First-principles data

## reactant-side complex (gas-phase addition, MoO2F2 + CH3OH → MoO(CH3O)(OH)F2), spin singlet
PW6B95-D3(BJ)//ωB97X-D3(BJ) results
remark: not checked against measurements
enthalpy at 298 K relative to the separated reactants: -56.6 kJ/mol

## the reactant complex of the gas-phase reaction Hf(CH3)2Cp2 + SiF(OH)(OSiH3)2 → Hf(OSiF(OSiH3)2)(CH3)Cp2 + CH4, singlet; second reactant: a molecular model of a silanol beside a fluoride; surface modeled: silica
r²SCAN-D4//ωB97X-D3(BJ) results
remark: not checked against measurements
enthalpy at 298 K relative to the separated reactants: -27.1 kJ/mol

## an intermediate of the gas-phase ligand exchange IrF6 + BH3 → IrHF5 + BH2F, quartet, whose only reacting bonds are the old Ir-F and the new B-F
PW6B95-D3(BJ)//ωB97X-D3(BJ) results
remark: not checked against measurements; strong spin-orbit coupling is left out
enthalpy at 298 K relative to the separated reactants: -78.0 kJ/mol

## intermediate in the gas-phase ligand metathesis HfCl4 + AlI3 → HfCl3I + AlClI2, on the singlet surface, new bonds made with the old ones still present
ωB97M-V//ωB97X-D3(BJ) results
remark: not checked against measurements
enthalpy at 298 K relative to the separated reactants: -70.0 kJ/mol